Calculated properties

| Crystal | Symmetry | Case | Functional | Remark | Average volume per atom [Å3/atom] |
|---|---|---|---|---|---|
| tetragonal ZnTiSc2N | P4/mmm | - | HISS | - | 15.6 |
| orthorhombic Mo3Nb2W | Cmmm | - | PET-OMat-S (machine-learned potential) | - | 16.6 |
| orthorhombic Al3TaTi2 | Pmmm | - | r2SCAN-L | - | 16.1 |
| monoclinic Bi2GaInS2 | Cm | - | r2SCAN+D3(BJ) | - | 28.6 |
| LuSeF | P63/mmc | - | AM05 | - | 17.2 |
| In2Ga2PSbAs2 | Pm | - | r2SCAN+SOC | - | 26.3 |
| La4O | Pm-3m | -2.4% biaxial strain in the (110) plane | r2SCAN+D4 | - | 26.9 |
| tetragonal ScSbTe | P4/nmm | - | vdW-DF-cx | - | 26.1 |
| orthorhombic CuIrLa | Imma | - | DFT-HSE06 | - | 18.5 |
| trigonal InSc2N3 | P-3m1 | - | PET-MAD-S 1.6 (machine-learned potential) | - | 11.7 |
| tetragonal Fe3N2 | I4/mmm | ε_[100] = +1.5%, uniaxial | DFT-HSE06 | not the ground state | 10.5 |
| cubic IrRbCs2Cl6 | Fm-3m | - | MACE-MPA-0 (machine-learned potential) | - | 33.4 |